First-principles data

Crystal & Symmetry & Method & Result \\
\hline
Fr4TlF5 & I4 & r2SCAN & m_e* in the ab plane 1.5 m0; effective mass of electrons along the crystallographic c axis 1.4 m0 \\
Co3MnTe4 & P-43m & r2SCAN & minimum cobalt–tellurium bond distance d_min 2.61 Å; minimum manganese–tellurium bond distance d_min 2.67 Å \\
Ba2Au4Ge3Si & P-4m2 & r2SCAN & calculated E_g^SOC 0.00 eV \\
CaScPd2Ga2 & P-3m1 & r2SCAN & number of electrons in occupied 3d states per Sc atom 1.8; centroid of the occupied Sc 3d PDOS (E_F = 0) -2.14 eV; number of electrons in occupied 4d states per Pd atom 9.3; centroid of the occupied Pd 4d PDOS (E_F = 0) -3.33 eV; number of electrons in occupied 4s states per Ga atom 1.4; centroid of the occupied Ga 4s PDOS (E_F = 0) -6.31 eV \\